First-principles data

HfO4Zr (P-1), Mn_{i}, an ordered alloy, in the growth that favours it most, with chemical potentials relative to the elements of 0 eV for Mn by r2SCAN with HSE06 band edges (remark: a lower state may be missing; an unsure finite-size correction; not checked against measurements) -> energy of formation for net charge +4 with the electron chemical potential at the VBM -7.61 eV